First-principles data

In at the Σ11 (332)[1-10] symmetric tilt grain boundary in fcc Cu, one solute atom per 1.20 nm²; DFT (r2SCAN) (remark: not checked against measurements); FS segregation energy with the solute in its most stable site on either fracture surface, substitutional site in bulk Cu as zero (negative = bound): -1.31 eV